First-principles data

compound	symmetry	system	method	theoretical VBM–CBM gap [eV]
As2 Re1 Rh1 Te2	Pc, no. 7	-	DFT-HSE06	0.6
Ca2 H3 I1	P-3m1, no. 164	start: r²SCAN	GW (G0W0@r2SCAN)	3.4